Ge-doped t-ZrO2 (P42/nmc) at 12.5% of cation sites, with dopants filling successive neighbouring cation planes perpendicular to the polar-phase b axis, fully relaxed Zr28Ge4O64 supercell | r2SCAN+rVV10 | calculated density: 6.091 g/cc | effective polar phonon wavenumber: 270 cm⁻¹